DFT results

According to HSE06, BaMgAg2In [I-4m2] has a theoretical band gap of 0.0 eV.
According to LDA, MgIn2SnO6 [R3] has a theoretical band gap of 2.0 eV.